Q: What does r²SCAN+D3(BJ) give for the (101̄0) surface of NaLuO₂ in R3̄m, rhombohedral (slab thickness = 9.5 Å)?
A: The VBM depth below vacuum is 2.94 eV.